DFT results

Crystal	Space group	Functional	Volume per atom [Å³ per atom]
C₄Br₆	No. 12	PET-MAD-S 1.6+D3(BJ) (machine-learned potential)	30